Formula & Space group & Method & Result \\
\hline
CsAgCl$_2$ & Pa$\bar{3}$, no. 205 & DFT-r2SCAN & magnetic moment per atom 0.00 μB/atom \\
Ti$_2$CuP & P2$_1$/m, no. 11 & DFT-r2SCAN & volume per atom 14.2 A^3/atom \\
HfHgZn & P6$_3$/mmc, no. 194 & DFT-r2SCAN & volume per atom 18.5 A^3/atom \\
MnIr$_2$ & Pnma, no. 62 & DFT-PBE & formation energy from the elements -0.17 eV per atom \\